DFT results

Q: What does HSE06+D3 give for Na2SnSbI (R3m)?
A: The calculated bandgap is 1.38 eV.